Simulation summary

diamond-cubic Ge, complex formed by a substitutional N atom and a substitutional C atom, M_tot = 1 μ_B at q = 0, M_tot = 0 μ_B at q = -1 by HISS (remark: such values missed their lab check) → relaxation energy in charge state 0, from the equilibrium geometry of charge state -1 0.17 eV, Huang-Rhys parameter for charge state 0, from the relaxed geometry of charge state -1 7.4, effective phonon frequency ħΩ for charge state 0 in the 0/-1 configuration coordinate diagram 22 meV, relaxation energy in charge state -1, from the equilibrium geometry of charge state 0 0.17 eV, Huang-Rhys parameter for charge state -1, from the relaxed geometry of charge state 0 7.2, effective phonon frequency ħΩ for charge state -1 in the 0/-1 configuration coordinate diagram 23 meV
c-Si, complex formed by Co in an interstitial position and a substitutional Zn atom, M_tot = 0 μ_B at q = +1, M_tot = 1 μ_B at q = 0 by HSE (remark: may be a broken-symmetry spin state; the spin is unsure; such values missed their lab check) → relaxation energy in charge state +1, from the equilibrium geometry of charge state 0 0.10 eV, Huang-Rhys parameter for charge state +1, from the relaxed geometry of charge state 0 5.0, effective phonon frequency ħΩ for charge state +1 in the +1/0 configuration coordinate diagram 20 meV, relaxation energy in charge state 0, from the equilibrium geometry of charge state +1 0.12 eV, Huang-Rhys parameter for charge state 0, from the relaxed geometry of charge state +1 5.3, effective phonon frequency ħΩ for charge state 0 in the +1/0 configuration coordinate diagram 22 meV
4H-SiC [P63mc], P on C's site next to a vacancy of C, on the hexagonal site of C and the hexagonal site of C, net spin 1 μB at charge 0 and 0 μB at charge -1 by DD-r2SCAN (remark: one charge is never the lowest (negative U); such values missed their lab check) → relaxation energy in charge state 0, from the equilibrium geometry of charge state -1 0.63 eV, Huang-Rhys parameter for charge state 0, from the relaxed geometry of charge state -1 19, effective phonon frequency ħΩ for charge state 0 in the 0/-1 configuration coordinate diagram 29 meV, relaxation energy in charge state -1, from the equilibrium geometry of charge state 0 0.74 eV, Huang-Rhys parameter for charge state -1, from the relaxed geometry of charge state 0 20, effective phonon frequency ħΩ for charge state -1 in the 0/-1 configuration coordinate diagram 34 meV
GaAlSb2 [P-4m2], Rh on Ga's site, an ordered alloy by DD-RSH-CAM (remark: a lower state may be missing; a charge may not be stable; unreliable, as a larger cell changes the relaxation energy greatly) → structural relaxation energy after a defect of charge +1 captures an electron 0.28 eV, average phonon energy for electron capture in charge state +1 13 meV
zinc-blende GaP, Nb incorporated on the Ga sublattice, M_tot = 2 μ_B at q = 0, M_tot = 1 μ_B at q = -1 by HISS (remark: the spin is unsure; such values missed their lab check) → relaxation energy in charge state 0, from the equilibrium geometry of charge state -1 0.09 eV, Huang-Rhys parameter for charge state 0, from the relaxed geometry of charge state -1 3.1, effective phonon frequency ħΩ for charge state 0 in the 0/-1 configuration coordinate diagram 24 meV, relaxation energy in charge state -1, from the equilibrium geometry of charge state 0 0.08 eV, Huang-Rhys parameter for charge state -1, from the relaxed geometry of charge state 0 3.0, effective phonon frequency ħΩ for charge state -1 in the 0/-1 configuration coordinate diagram 24 meV
α-GaN, complex formed by F in an interstitial position and P incorporated on the N sublattice, M_tot = 1 μ_B at q = 0, M_tot = 0 μ_B at q = -1 by HSE (remark: one charge is never the lowest (negative U); such values missed their lab check) → relaxation energy in charge state 0, from the equilibrium geometry of charge state -1 0.70 eV, Huang-Rhys parameter for charge state 0, from the relaxed geometry of charge state -1 18, effective phonon frequency ħΩ for charge state 0 in the 0/-1 configuration coordinate diagram 33 meV, relaxation energy in charge state -1, from the equilibrium geometry of charge state 0 0.98 eV, Huang-Rhys parameter for charge state -1, from the relaxed geometry of charge state 0 23, effective phonon frequency ħΩ for charge state -1 in the 0/-1 configuration coordinate diagram 39 meV
zircon-type HfSiO4, Sb incorporated on the Hf sublattice, M_tot = 0 μ_B at q = -3, M_tot = 1 μ_B at q = -4 by r²SCAN (remark: one charge is never the lowest (negative U); from an extrapolated curve; such values missed their lab check) → relaxation energy in charge state -4, from the equilibrium geometry of charge state -3 1.17 eV, Huang-Rhys parameter for charge state -4, from the relaxed geometry of charge state -3 38
rutile SnO2, N incorporated on the O sublattice, spin-polarized, total moment 1 μB at charge state +4 and 2 μB at charge state +3, not the lowest-energy structure but a metastable one at charge state +4 by r²SCAN (remark: it has rearranged away from the named sites; the same atoms are lower as another defect; one charge is never the lowest (negative U); one charge would lose its carrier to a band; from an extrapolated curve; such values missed their lab check) → relaxation energy in charge state +4, from the equilibrium geometry of charge state +3 2.82 eV, relaxation energy in charge state +3, from the equilibrium geometry of charge state +4 3.29 eV
w-AlN, nitrogen–aluminum divacancy, spin-polarized, total moment 1 μB at charge state +3 and 0 μB at charge state +2, not the lowest-energy structure but a metastable one at charge state +2 by HSE (remark: the spin is unsure; may be a broken-symmetry spin state; such values missed their lab check) → relaxation energy in charge state +3, from the equilibrium geometry of charge state +2 0.77 eV, Huang-Rhys parameter for charge state +3, from the relaxed geometry of charge state +2 13, effective phonon frequency ħΩ for charge state +3 in the +3/+2 configuration coordinate diagram 51 meV, relaxation energy in charge state +2, from the equilibrium geometry of charge state +3 0.62 eV, Huang-Rhys parameter for charge state +2, from the relaxed geometry of charge state +3 10, effective phonon frequency ħΩ for charge state +2 in the +3/+2 configuration coordinate diagram 50 meV
alpha-quartz SiO2 [P3221], P on Si's site next to interstitial H, net spin 0 μB at charge +2 and 1 μB at charge +1 by DD-r2SCAN (remark: it has rearranged away from the named sites; one charge is never the lowest (negative U); the pair isn't bound at some charges; such values missed their lab check) → relaxation energy in charge state +2, from the equilibrium geometry of charge state +1 5.07 eV
hexagonal La2O3, C incorporated on the La sublattice, M_tot = 1 μ_B at q = -4, M_tot = 0 μ_B at q = -5 by r²SCAN (remark: the same atoms are lower as another defect; an unsure charge correction; such values missed their lab check) → relaxation energy in charge state -4, from the equilibrium geometry of charge state -5 0.93 eV, Huang-Rhys parameter for charge state -4, from the relaxed geometry of charge state -5 42, effective phonon frequency ħΩ for charge state -4 in the -4/-5 configuration coordinate diagram 17 meV, relaxation energy in charge state -5, from the equilibrium geometry of charge state -4 0.88 eV, Huang-Rhys parameter for charge state -5, from the relaxed geometry of charge state -4 31, effective phonon frequency ħΩ for charge state -5 in the -4/-5 configuration coordinate diagram 22 meV
anatase TiO2 [I41/amd], vacancy of Ti, net spin 1 μB at charge -1 and 0 μB at charge -2, in a metastable form at charge -2 by HSE (remark: one charge is never the lowest (negative U); such values missed their lab check) → relaxation energy in charge state -1, from the equilibrium geometry of charge state -2 1.55 eV, Huang-Rhys parameter for charge state -1, from the relaxed geometry of charge state -2 29, effective phonon frequency ħΩ for charge state -1 in the -1/-2 configuration coordinate diagram 49 meV, relaxation energy in charge state -2, from the equilibrium geometry of charge state -1 1.52 eV, Huang-Rhys parameter for charge state -2, from the relaxed geometry of charge state -1 26, effective phonon frequency ħΩ for charge state -2 in the -1/-2 configuration coordinate diagram 55 meV
zinc-blende GaAs, Pt in an interstitial position, M_tot = 1 μ_B at q = +1, M_tot = 0 μ_B at q = 0 by DD-r2SCAN (remark: from an extrapolated curve; such values missed their lab check) → relaxation energy in charge state +1, from the equilibrium geometry of charge state 0 0.18 eV, Huang-Rhys parameter for charge state +1, from the relaxed geometry of charge state 0 18
alpha-Al2O3 [R-3c], complex formed by H in an interstitial position and Si incorporated on the Al sublattice, M_tot = 0 μ_B at q = +2, M_tot = 1 μ_B at q = +1 by DD-r2SCAN (remark: it has rearranged away from the named sites; one charge is never the lowest (negative U); the pair isn't bound at some charges; from an extrapolated curve; such values missed their lab check) → relaxation energy in charge state +1, from the equilibrium geometry of charge state +2 4.55 eV
zinc-blende Ge0.5Si0.5, Mn incorporated on the Ge sublattice by r2SCAN with HSE06 band edges (remark: unreliable, as a larger cell changes the relaxation energy greatly; this method missed its lab check on levels) → reorganisation energy λ for hole capture by a centre of charge -1 0.13 eV
zinc-blende CdTe [F-43m], Ag incorporated on the Cd sublattice, M_tot = 1 μ_B at q = 0, M_tot = 0 μ_B at q = -1 by DD-r2SCAN (remark: from an extrapolated curve; such values missed their lab check) → relaxation energy in charge state 0, from the equilibrium geometry of charge state -1 0.07 eV, Huang-Rhys parameter for charge state 0, from the relaxed geometry of charge state -1 6.7